Calculated properties

| Compound | Symmetry | System | Theory | Result |
|---|---|---|---|---|
| monoclinic CoNi7Si2Ge2 | Pm | P = 10 GPa | PBEsol | density of states N(E) averaged over approximately EF ± 0.4 eV 0.447 states/eV per atom |
| cubic Sr6TaO8 | Fm-3m | -3% (001) biaxial strain | HSE06 | density of states N(E) averaged over approximately EF ± 0.4 eV 0.271 states/eV per atom |
| tetragonal Ti2TaNbRu2Al10 | I4/mmm | - | PBEsol | density of states N(E) averaged over approximately EF ± 0.4 eV 0.646 states/eV per atom |
| monoclinic NbPt3S8 | C2/m | - | vdW-DF | density of states N(E) averaged over approximately EF ± 0.4 eV 0.264 states/eV per atom |
| monoclinic Fe2V2O7 | C2/c | - | PBEsol | density of states N(E) averaged over approximately EF ± 0.4 eV 0.460 states/eV per atom; spin polarization near the Fermi level -97.70 %; max. atomic spin moment ms 3.323 Bohr magnetons |
| rhombohedral Sn3CuPd2 | R-3c | - | MS2 | density of states N(E) averaged over approximately EF ± 0.4 eV 0.438 states/eV per atom |
| triclinic C18H12AuS12 | P-1 | - | optB88-vdW | density of states N(E) averaged over approximately EF ± 0.4 eV 0.125 states/eV per atom |
| cubic LaIrSi | P2_13 | P = 2 GPa | PBEsol | density of states N(E) averaged over approximately EF ± 0.4 eV 0.400 states/eV per atom |
| 4Hb-tantalum(IV) sulfide | - | +1.5% biaxial strain in (0001), no Poisson relaxation | vdW-DF3-opt1 | density of states N(E) averaged over approximately EF ± 0.4 eV 0.545 states/eV per atom; elastic strain energy 6.203 meV atom⁻¹; mean in-plane stress (negative in compression) 3.555 GPa |
| orthorhombic Ti3TaMn4 | Fmmm | - | vdW-DF3-opt1 | density of states N(E) averaged over approximately EF ± 0.4 eV 1.073 states/eV per atom |
| orthorhombic LuSe5 | Cmcm | P = 3 GPa | r²SCAN+D3(BJ) | density of states N(E) averaged over approximately EF ± 0.4 eV 0.428 states/eV per atom |
| orthorhombic CuNiO2 | Pmmm | - | optPBE-vdW | density of states N(E) averaged over approximately EF ± 0.4 eV 0.552 states/eV per atom |